revPBE run on Hf3GeO8 (No. 10) finished: computed smallest direct gap = 2.607 eV
LDA run on TiMoN2O2 (No. 12), +0.5% biaxial strain parallel to (010) finished: computed smallest direct gap = 1.561 eV